Simulation summary

r²SCAN with HSE06 band edges predicts that antisite S on the Cd sublattice (S_Cd) in Cd3ZnS4 [P-43m] (at the chemical potential limit most favorable to the defect) (remark: further charges may be stable) has a formation energy with Fermi level in mid gap of 2.04 eV.

r²SCAN with HSE06 band edges gives a Sr-on-Ag substitution (Sr_Ag) in cubic silver(I) oxide [Pn-3m] (in equilibrium with the host's decomposition products) (remark: further charges may be stable) a formation energy with Fermi level in mid gap of 1.34 eV.

r²SCAN+rVV10 with HSE06 band edges predicts that a Li-on-Hg substitution (Li_Hg) in stannite Cu2HgSnTe4 (at the chemical potential limit most favorable to the defect) has a formation energy with Fermi level in mid gap of 0.22 eV.

r²SCAN with HSE06 band edges gives Ni on Cd's site in Cd3BeS4 [P-43m] (in the growth that favours it most) a formation energy with Fermi level in mid gap of 0.44 eV.